Calculated properties

## a (101) superlattice of rutile TiO2 and HfO2, 3 and 1 cation planes in turn, stress-free, space group P21/c
r2SCAN+rVV10 results
remark: not checked against measurements; the rutile cell can't hold a distortion that may lower it
mean bond length of Ti: 1.959 Å
shortest bond of Ti: 1.903 Å
effective coordination number of Ti: 5.9
largest displacement of Ti from its ideal site: 0.11 Å
mean bond length of Hf: 2.065 Å
shortest bond of Hf: 2.045 Å